Simulation summary

* amorphous Ga-Zn oxide (Ga:Zn = 5:1), O atom (bonded to 3 Ga and 1 Zn; to 2 Ga and 1 Zn without the defect; 3.60 Å from the defect) at interstitial H (charge -1; as a hydroxyl; nearest metals Ga at 2.2 Å, Zn at 2.5 Å, Ga at 2.5 Å, Ga at 2.7 Å and Ga at 3.1 Å): LAK on r2SCAN geometries (remark: such values missed their lab check; a learned potential made the glass; metals trap two of the electrons; includes a lasting rearrangement of the glass; the sign means little, as η is near 1) ¹⁷O quadrupole coupling C_Q (eQV_zz/h) 1.76 MHz
* amorphous 1:4:1 indium-gallium-zinc oxide, O atom (bonded to 1 In, 1 Ga and 1 Zn; 3.66 Å from the defect) at an O vacancy holding one H (charge +1; as H on metal; the missing O was bonded to 1 In, 1 Ga and 1 Zn; nearest metals Ga at 1.9 Å, In at 2.1 Å, Zn at 2.2 Å, Ga at 3.5 Å and Zn at 3.6 Å): r2SCAN meta-GGA (remark: such values missed their lab check; a learned potential made the glass) ¹⁷O quadrupole coupling C_Q (eQV_zz/h) 4.65 MHz, EFG asymmetry parameter η 0.50